DFT results

| formula | symmetry | case | functional | nearest-neighbour C–Zn distance, charge state 0 [Å] | Δr(C) from the lattice site, q = 0 [Å] | nearest-neighbour C–Zn distance, charge state -1 [Å] | Δr(C) from the lattice site, q = -1 [Å] |
|---|---|---|---|---|---|---|---|
| Zn<sub>4</sub>SeS<sub>3</sub> | P-43m | carbon substitutional on selenium, atomically ordered alloy | r2SCAN | 2.05 | 0.04 | 2.00 | 0.02 |